Computed values

Al1 In1 O4 Zn1 (Cmcm) by HSE06 hybrid DFT -> clamped-ion dielectric permittivity ε(∞) 3.50, lowest Γ-point optical vibrational wavenumber 83 cm-1, maximum zone-center phonon frequency with LO-TO splitting 868 cm-1
CaBiZnO2(AsO4) (Pnma) by r2SCAN meta-GGA -> mean atomic volume 14.1 Å^3/atom
Ni1 O3 Sn1 (R-3) by r2SCAN+U+rVV10 -> mean atomic volume 11.1 Å^3/atom
Ni11OsP4 (P1) by r2SCAN meta-GGA -> ρ_calc 9.10 g/cc, decomposition energy ΔEd (compound minus competing phases) 60 meV per atom, cohesive energy 4.92 eV/atom, total density of states (TDOS) at EF 0.59 per eV per atom
alpha-quartz-type GaAsO4, neutral vacant O site (VO), μ_O at the O-rich limit by r2SCAN meta-GGA -> defect formation enthalpy ΔHf 2.86 eV
Ca6C9H9I2Br10 (P-3) by r2SCAN meta-GGA -> magnetic moment 0.00 μB per atom
Fe2Pt3Al (P2/m) by r2SCAN meta-GGA -> E_f -0.60 eV/atom
Be1 N2 W1 (P63mc), (0001) face by r2SCAN meta-GGA (remark: may be polar) -> surface energy 2.38 J/m²